Calculated properties

Ba2AuGaP (P21/m) was studied in r²SCAN+rVV10, where its average Ba Bader charge equals 1.28 e, its average Au Bader charge equals -1.15 e, its average Ga Bader charge equals 0.20 e and its average P Bader charge equals -1.61 e. Within r²SCAN, La2Pd2Pt (Immm, No. 71) is found to have a distance between nearest palladium atoms of 2.73 Å, a Pd–Pt nearest-neighbor distance of 2.92 Å and a La–Pd nearest-neighbor distance of 2.97 Å. Within r²SCAN, CaAl4O7 (C2/c) is found to have a C44 of 64.1 GPa, a C55 of 56.8 GPa, a C66 of 37.9 GPa, a C15 of 16.1 GPa, a C25 of 5.2 GPa and a C35 of -9.4 GPa. Within r²SCAN+U+rVV10, RbTlFeCl4 (P-1, No. 2) is found to have a Vzz(Fe) of 18.6 ×10²¹ V/m² and a ηQ(Fe) of 0.12. Within r²SCAN, CrMn2GaC (P4/mmm, No. 123) is found to have a net magnetization of 0.00 μB per atom. Within r²SCAN+U, Y3FeO6 (Cmc21, No. 36) is found to have a 300 K effective density of valence-band states NV of 3e+20 cm^-3, an E(VB) − E(VB−1) in the spin channel of the valence-band maximum of 0.00 eV and an energy spacing ΔE between the α- and β-spin valence-band tops of 0.21 eV. Within r²SCAN+rVV10, Cs3GaSe3 (P21/c, No. 14) is found to have a valence-band separation Ev1 − Ev2 of 0.00 eV. Y5Ir2Au (I4/mcm, No. 140) was studied in r²SCAN, where its N_4d(EF) of Y in states/(eV·Y atom) equals 0.69, its N_5d(EF) of Ir in states/(eV·Ir atom) equals 0.18 and its N_5d(EF) of Au in states/(eV·Au atom) equals 0.060. Within r²SCAN+U, MnAl2AsO8 (Cmmm) is found to have a n(Mn 3d) per atom summed over filled states of 4.7, a centre of gravity of the occupied Mn 3d states with respect to the Fermi energy of -4.07 eV, a n(Al 3p) per atom summed over filled states of 0.6, a centre of gravity of the occupied Al 3p states with respect to the Fermi energy of -4.19 eV, a n(As 4s) per atom summed over filled states of 0.7 and a centre of gravity of the occupied As 4s states with respect to the Fermi energy of -9.79 eV. CsClO2 (Cmcm, No. 63) was studied in r²SCAN, where its ∂Eg/∂p equals -78.5 meV/GPa, its calculated V(dE_g/dV) equals 1.25 eV, its calculated dE_g^dir/d ln V equals 0.84 eV and its bulk modulus of elasticity equals 15.9 GPa. Within r²SCAN, Sc4Pd5Pt (C2/m, No. 12) is found to have a mean Sc Bader volume of 10.3 Å3, a mean Pd Bader volume of 21.0 Å3 and a mean Pt Bader volume of 23.6 Å3. Sr2La6Cu7FeO20 (Pm, No. 6) was studied in r²SCAN+U, where its n(Fe 3d) per atom summed over filled states equals 5.7, its centroid of the occupied Fe 3d PDOS (E_VBM = 0) equals -5.93 eV, its n(O 2p) per atom summed over filled states equals 5.0 and its centroid of the occupied O 2p PDOS (E_VBM = 0) equals -2.91 eV. Within r²SCAN+rVV10, C10H8CdClN3O2 (P-1, No. 2) is found to have a C45 of 2.6 GPa, a C46 of -0.9 GPa and a C56 of -1.2 GPa. Ho3CuSiSe7 (P63, No. 173) was studied in r²SCAN, where its in-plane (ab) hole effective mass equals 0.73 mₑ and its c-axis hole mass mh,c equals 3.6 mₑ. Ce3Pt3In2Sn (Amm2, No. 38) was studied in r²SCAN, where its cell volume per atom equals 23.1 Å^3/atom. Within r²SCAN+U, erythrosiderite (K2FeCl5·H2O) is found to have a mh* along b of 3.6 mₑ, a hole effective mass along [100] of 12 mₑ and a c-axis hole mass mh,c of 39 mₑ. Within r²SCAN+rVV10, BaSr2Ge3S9 (P-1, No. 2) is found to have a distance to the convex hull of 0.0 meV per atom, an energy of cohesion of 4.38 eV per atom and a D_calc of 3.52 g/cc. YbIrSb (Pnma) was studied in r²SCAN, where its mean Yb Bader volume equals 15.5 Å3, its mean Ir Bader volume equals 25.4 Å3 and its mean Sb Bader volume equals 22.1 Å3. Within r²SCAN, Ca4RhPd3 (P4/mmm, No. 123) is found to have a plasma frequency ωp of 4.16 eV, an rms electron group velocity at EF of 5.94 ×10⁵ m/s, a ρ·λ of 18.0 ×10⁻¹⁶ Ω m², a ħω_p,min of 4.06 eV, a largest principal plasma frequency of 4.37 eV and a ρλ product along the best axis of 16.2 ×10⁻¹⁶ Ω m². Within r²SCAN, AlNpO3 (R-3c, No. 167) is found to have a ΔEf of -3.44 eV per atom. ScRu2Si (Cmcm, No. 63) was studied in r²SCAN, where its D(EF) equals 0.46 per eV per atom. Within r²SCAN, ordered ZrTe0.5Se0.5 (P4mm, No. 99) is found to have a D(EF) of 0.57 per eV per atom. Within r²SCAN, Mg2Rh5SiB2 (P4/mbm, No. 127) is found to have an average Mg Bader charge of 1.64 e, an average Rh Bader charge of -0.75 e, an average Si Bader charge of 0.63 e and an average B Bader charge of -0.07 e. C16H30Al2N2O2 (P-1, No. 2) was studied in r²SCAN+rVV10, where its G-modulus equals 6.1 GPa, its tensile modulus equals 15.6 GPa, its Poisson's ratio equals 0.28, its D_calc equals 1.27 g/cc, its bulk modulus of elasticity equals 11.4 GPa and its universal anisotropy index A^U equals 1.5.